Computed values

## FeMo (Pm-3m)
GGA-PBEsol results
volume: 13.1 Å³ per atom